DFT results

zinc-blende GaAs (F-43m), B on Ga's site next to a vacancy of Ga, charge -1, spin 1, about Cs symmetry, nucleus: As with 4 Ga at 2.45 to 2.48 Å, 4.07 Å from the atom with the most spin, mean of 2 alike; r²SCAN on HSE06 geometries (remark: the isotropic part lacks core polarization; in a test radical the isotropic part was over 25% off the all-electron value); A_iso(⁷⁵As) 9.82 MHz; axial hyperfine interaction parameter b for ⁷⁵As (where A∥ = a + 2b) 8.28 MHz